Compound & Symmetry & Theory & Theoretical minimum direct energy gap [eV] & Theoretical E$_{gap}$ with SO coupling [eV] \\
\hline
Ba$_{2}$NF & R$\bar{3}$m & HSE06 & 1.85 & 1.84 \\
ZnZrSe$_{3}$ & P$\bar{3}$m1 & HSE06 & 1.77 & 1.16 \\